Simulation summary

BiNi2TiO6 (P212121); r²SCAN+U+rVV10; mass density: 7.13 g/cm3; decomposition energy (negative if stable): 59 meV/atom
MoTa2Si2N6 (No. 194); r2SCAN; mass density: 8.51 g/cm3; decomposition energy (negative if stable): 84 meV/atom; E_coh: 6.53 eV atom⁻¹; total density of states (TDOS) at E_F: 0.12 per eV per atom